Simulation summary

PW91 run on TaO2 (I41/amd), at 6 GPa (remark: doubtful: it includes the strain energy of another functional's geometry) finished: enthalpy relative to the rutile structure = 13.24 meV/atom
LDA run on molybdenum dioxide (Pbcn), at 5 GPa (remark: doubtful: it includes the strain energy of another functional's geometry) finished: enthalpy relative to the rutile structure = -264.8 meV/atom